DFT results

1. CdHg4Te5 (I-4m2): DFT (r2SCAN) formation enthalpy -0.27 eV/atom